DFT results

1. the aqueous equilibrium [ZnF3(H2O)2]⁻ + F⁻ ⇌ [ZnF4]²⁻ + 2 H2O: ωB97M-V/SMD//B3LYP-D4 with no outer waters (remark: this method missed its lab check; the method's mean absolute error on like measurements is 8.1 log units) log10 of the stability constant at 25 °C 11.3, ΔG°_rxn(25 °C) -64.6 kJ mol⁻¹
2. W(110) + 3.5 Cl nm⁻² (terrace), etch step *WOCl2 + *Cl → WOCl3(g) (the W is an adatom, and takes Cl from the terrace), periodic surface cell, 1.13 nm² in area: r2SCAN+rVV10 (remark: not checked against measurements; a higher saddle may lie on the way; the open-shell product is less sure) overall barrier height with desorption, max(Ej − Ei) for state j after state i 5.84 eV
3. gas-phase electron-impact dissociative ionization PBr + e⁻ → Br⁺ + P + 2e⁻: ωB97M-V//ωB97X-D3(BJ) (remark: not checked against measurements) thermodynamic energy threshold E_thr at 0 K 14.46 eV
4. adlayer of TiCp on Si-terminated C54-TiSi2(111), slab area 1.82 × 10⁻¹⁴ cm² per cell: r2SCAN+rVV10//rev-vdW-DF2 (remark: not checked against measurements; the surface itself rearranges; a forced packing, past saturation; the program warned about an electronic state) ΔEf per adsorbate at 5.0 nm^-2 vs. Ti(s), CH4(g), H2(g), mean 5.22 eV
5. In-Ga-Zn oxide (amorphous, 1:1:4 metal atomic ratio), O atom (bonded to 4 Zn; 2.82 Å from the defect) at an O vacancy holding one H (charge -1; as H on metal; the missing O was bonded to 1 Ga and 3 Zn; nearest metals Ga at 1.7 Å, Zn at 2.0 Å, Zn at 2.5 Å, Zn at 2.6 Å and Zn at 3.3 Å): LAK on r2SCAN geometries (remark: such values missed their lab check; a learned potential made the glass; it may ionize in a larger cell; metals trap two of the electrons, and in HSE06 such forms are almost never as stable as charge +1; includes a lasting rearrangement of the glass; the sign means little, as η is near 1) ¹⁷O C_Q -2.51 MHz
6. monoclinic HfO2 (P21/c), Sn on Hf's site, charge +1, spin 1/2, about C1 symmetry: r2SCAN on HSE06 geometries sum of Hf atomic spin populations -0.05 electrons, sum of O atomic spin populations 1.05 electrons, sum of Sn atomic spin populations -0.01 electrons
7. In-Ga-Zn oxide (amorphous, 1:3:2 metal atomic ratio), Zn atom (bonded to 5 O at 2.00 to 2.31 Å), pristine structure from quench run 1: DFT (r2SCAN) (remark: such values missed their lab check; a learned potential made the glass; the sign means little, as η is near 1) QCC C_Q for Zn-67 -19.2 MHz, electric-field-gradient (EFG) asymmetry η 0.91
8. rutile TiO2 supercell (8 formula units) with 1 Lu substituting for Ti and 1 F for O, lowest-energy configuration found, zero stress, space group Imm2, ideal rutile axes a ≤ b: DFT-PBEsol (remark: not checked against measurements; undoped rutile TiO2 comes out much too soft; includes local shifts around the defects) average polar shift of Ti in the a direction 0.028 angstrom, average polar displacement of Ti along b 0.028 angstrom, avg. Ti polar shift ∥ c 0.000 angstrom, ionic polarization P_ion (nominal charges) 5.6 μC cm⁻²
9. Ru at the coincidence interface of Rh(111) with O-terminated α-quartz SiO2(0001), one solute atom per 0.81 nm², matched at 13:4 surface cells, rotated by 13.9°, SiO2 strained by -1.5% and -1.5%: RPBE (remark: the same calculation in r2SCAN missed its lab check; an idealized interface, with no sites tried inside the SiO2; the fracture surfaces are metastable; the bare oxygen-rich face may have a lower form) change in Griffith work of interfacial separation per solute atom (Rice-Wang, negative if embrittling), solute on the rhodium fracture surface 0.24 eV
10. Ga-substituted polar orthorhombic Hf0.5Zr0.5O2 with Ga on 6.25% of cation sites and 1.56% of the O sites vacant to compensate it, -1% biaxial strain relative to the polar phase's (111) plane, lowest-energy orientation for this phase, one Hf15Zr15Ga2O63 SQS cell: r2SCAN+rVV10 (remark: not checked against measurements) pseudocubic lattice parameter, shortest axis 5.017 angstrom, intermediate pseudocubic lattice constant 5.039 angstrom, pseudocubic long-axis length 5.220 angstrom
11. 3C-SiC (F-43m) with As on 1.56% of the Si sites (7.6×10²⁰ cm⁻³), periodic array of neutral dopants, at the undoped r2SCAN lattice, no spin-orbit coupling: HSE06 on r2SCAN geometries (remark: not checked against measurements) change in VBM energy due to doping, with the host atom cores as reference -0.024 eV, unfolded spectral weight of the valence band maximum 99 %, fraction of the valence band edge state on arsenic 0.2 %, ΔEC on doping (host-core aligned) -0.061 eV, spectral weight retained by the conduction band edge 100 %, proportion of the CBM wavefunction residing on As 2.0 %
12. Ru(0001) with an adatom, reaction Ru* + HCOOH(g) → Ru(HCOO)* + 0.5 H2(g) at the added Ru atom (originally bonded to 3 Ru), periodic surface cell, 1.57 nm² in area: RPBE//r2SCAN+rVV10 (remark: not checked against measurements; its electronic state is in doubt) reaction energy of the ligand's uptake -0.70 eV
13. cubic In2O3, oxygen–hydrogen defect pair (O_i–H_i), charge +1, C1 symmetry, local vibrational mode: the highest of 4, mainly a stretch of O-H: PBEsol at r2SCAN's lattice (remark: rough, as the stretch pulls hard on its neighbours) harmonic vibrational frequency (80-site supercell, single k-point) 2119 cm-1
14. the gas-phase ion-pair formation e⁻ + AlH3 → AlH2⁺ + H⁻ + e⁻: ωB97M-V//ωB97X-D3(BJ) (remark: not checked against measurements) thermodynamic energy threshold E_thr at 0 K 9.85 eV
15. originally bare TiN(100) in which 11.2 N per nm² were replaced by 2 O apiece, periodic surface cell, 0.71 nm² in area: r2SCAN+rVV10 (remark: a rebuilt layer, which a real surface needn't reach) nbb,broken per simulation cell 6
16. one Al atom on free-standing graphene with a six-atom hole (one ring) whose 6 rim atoms each carry one H: RPBE on r2SCAN+rVV10 geometries (remark: not checked against measurements) penetration barrier through the sheet from the landing site 1.65 eV